{"compound": "NaLiMnCl6", "space_group": "P312", "method": "r2SCAN+U", "atomic volume [Å³ per atom]": 23}
{"compound": "Cs2HgBrCl3", "space_group": "Immm", "method": "r2SCAN+rVV10", "mean Bader basin volume V_Bader of Cs [Å3]": 39.4, "mean Bader basin volume V_Bader of Hg [Å3]": 19.4, "mean Bader basin volume V_Bader of Br [Å3]": 33.1, "mean Bader basin volume V_Bader of Cl [Å3]": 34.8}
{"compound": "ZnGa5Sn", "space_group": "P4/mmm", "method": "r2SCAN", "reflectivity (450 nm) [%]": 86, "reflectivity (550 nm) [%]": 87, "reflectivity (633 nm) [%]": 89, "reflectivity (650 nm) [%]": 89}
{"compound": "NiIr6Ga5", "space_group": "Immm", "method": "r2SCAN", "size of the spin moment per nickel atom with spin-orbit interaction included [μB]": 1.02, "size of the spin moment per iridium atom with spin-orbit interaction included [μB]": 0.10, "net spin magnetisation including spin-orbit coupling [μB per formula unit]": 1.58}